| Formula | System | Method | Remark | Lower limit of log10 of the uptake rate on Cu(111) over that on SiOCH (250 °C) | Lower limit of log10 of the uptake rate on Cu(111) over that on SiOCH (350 °C) | Upper limit of log10 of the uptake rate on Cu(111) over that on SiOCH (250 °C) | Upper limit of log10 of the uptake rate on Cu(111) over that on SiOCH (350 °C) |
|---|---|---|---|---|---|---|---|
| bare Cu(111) vs. methylated a-SiO2 as a SiOCH model (2.8 nm⁻² Si-CH3, 1.4 nm⁻² OH) | initial uptake of tricarbonyl(2,3-dimethylbutadiene)ruthenium after the inhibitor acetic acid (100 Pa; a layer with a one-molecule gap in each cell wherever it stays, which leaves SiOCH with none), precursor supplied at 10 Pa | transition-state theory on optB88-vdW//r²SCAN+rVV10 (no better than guessing on published processes) | r2SCAN+rVV10 missed its lab check on sticking probabilities; first steps on ideal surfaces, not a film's selectivity; one patch of a glass that a learned potential made; the limits are for a further step that takes 1 s or no time; the slab may have a lower form; this approach missed its lab check on selectivity; uptake on Cu(111) is rough; uptake on SiOCH may be too low | -10.8 | -9.2 | -8.9 | -6.7 |